| Crystal | Case | Functional | Remark | Result |
|---|---|---|---|---|
| amorphous TiO2 with 4.1 OH per nm² | reaction O-H* + TiCl4 → O-TiCl3* + HCl, 1.46 nm² cell | r2SCAN+rVV10 | one patch of a glass that a learned potential made | newly formed Ti-O bond length in the product 2.01 Å |
| Cu$_2$O(100) slab with 5.6 bridge-bonded OH per nm² (native Cu oxide model) | reaction TiCl4 → TiCl3* + Cl* (with one of the surface's OH pulled off it and onto the Ti, so that the unit has no bond to the surface), 1.43 nm² cell | r2SCAN+rVV10 | a product has no bond to the surface, and might desorb | newly formed Ti-O bond length in the product 1.73 Å; newly formed Cl-Cu bond length in the product 2.15 Å |